## the reaction RuOF4* → RuOF3* + F* on Ru(0001) precovered with 11.8 Si per nm², 1.02 nm² cell
harmonic transition-state theory on optB88-vdW//rev-vdW-DF2 results
remark: the same calculation in rev-vdW-DF2 missed its lab check on clean surfaces' barriers; the layer has a lower arrangement that the search missed; the surface itself rearranges; may be too fast, as any rise to the separated fragments isn't counted; further bonds break past the saddle
reactive sticking coefficient at 300 °C (log10): 0.0

## reaction MoH2Cp2* → MoHCp2* + H* on Mo(321) precovered with 6.6 CO per nm², simulation cell of 1.67 nm² in the surface plane
harmonic transition-state theory on r2SCAN+rVV10//rev-vdW-DF2 results
remark: the same calculation in rev-vdW-DF2 missed its lab check on clean surfaces' barriers; may be too fast, as any rise to the separated fragments isn't counted
log10(sr) at 300 °C, with sr the reactive sticking coefficient without blocking by the layer: 0.0

## the reaction RhCl(CO)2* → Rh(CO)2* + Cl* on Rh(111) precovered with 11.9 Al per nm², 1.01 nm² cell
harmonic transition-state theory on r2SCAN+rVV10//rev-vdW-DF2 results
remark: the same calculation in rev-vdW-DF2 missed its lab check on clean surfaces' barriers; the search may have missed a lower arrangement of the layer; the slab's lower magnetic state isn't used; may be too fast, as any rise to the separated fragments isn't counted
reactive sticking coefficient at 300 °C (log10): 0.0

## splitting of surface-bound H₂O into surface-bound OH and one hydrogen adatom on iridium (111) precovered with methylcyclopentadienyl at an areal density of 1.9 nm⁻², simulation cell of 1.61 nm² in the surface plane
harmonic transition-state theory on RPBE//rev-vdW-DF2 results
remark: any barrier to entering the layer is left out
log10(sr) at 300 °C, with sr the reactive sticking coefficient without blocking by the layer: -9.8

## reaction Cu(iPr-amd)* → Cu* + iPr-amd* on Al-terminated θ-CuAl2(001) precovered with 5.5 C2H5 per nm², 1.83 nm² cell, iPr-amd: N,N'-diisopropylacetamidinate
harmonic transition-state theory on r2SCAN+rVV10//rev-vdW-DF2 results
remark: the same calculation in rev-vdW-DF2 missed its lab check on clean surfaces' barriers; the surface itself rearranges; the layer rearranges into a higher form than its reference, and a lower one may exist; may be too fast, as any rise to the separated fragments isn't counted
log10(sr) at 300 °C, with sr the reactive sticking coefficient without blocking by the layer: 0.0

## reaction AlH3(N(CH3)3)* → AlH2(N(CH3)3)* + H* on Al-terminated RuAl(100) precovered with 5.6 Cl per nm², simulation cell of 1.07 nm² in the surface plane
harmonic transition-state theory on rev-vdW-DF2 results
remark: this method missed its lab check on clean surfaces' barriers; the search may have missed a lower arrangement of the layer; any barrier to entering the layer is left out; may be too fast, as any rise to the separated fragments isn't counted
log10(sr) at 300 °C, with sr the reactive sticking coefficient without blocking by the layer: 0.0

## the reaction Si3H8* → SiH3SiH2SiH2* + H* on Si-terminated NiSi2(111) precovered with 5.2 CH2CHCH2 per nm², 1.15 nm² cell
harmonic transition-state theory on r2SCAN+rVV10//rev-vdW-DF2 results
remark: the same calculation in rev-vdW-DF2 missed its lab check on clean surfaces' barriers; the layer has a lower arrangement that the search missed; the surface itself rearranges; the search may have missed a lower arrangement of the layer; the barrier may be too low, as DFT didn't follow the whole path
log10(sr) at 300 °C, with sr the reactive sticking coefficient without blocking by the layer: -16.7

## reaction NiCp(NO)* → Ni(Cp)* + NO* on Ni/Si-terminated NiSi(111) precovered with 2.6 N(CH3)2 per nm², simulation cell of 1.16 nm² in the surface plane
harmonic transition-state theory on optB88-vdW//rev-vdW-DF2 results
remark: the same calculation in rev-vdW-DF2 missed its lab check on clean surfaces' barriers; the layer rearranges into a higher form than its reference, and a lower one may exist; may be too fast, as any rise to the separated fragments isn't counted
log10(sr) at 300 °C, with sr the reactive sticking coefficient without blocking by the layer: 0.0